Calculated properties

* bare hexagonal La2O3(0001), surface O atom (bonded to H and 3 La; donating an H bond to Cl; 0.4 Å above the adsorbate-free surface's top heavy atom) beside reacted HCl (split into Cl (on La) and H (on O)), coverage 0.83 per nm²: r2SCAN ΔSCF on r2SCAN+rVV10 geometries (remark: its lab check passed, but had no case like this; the substrate's O line converged slowly; other products may be lower) initial-state component of the O 1s binding energy shift with respect to the substrate line 1.26 eV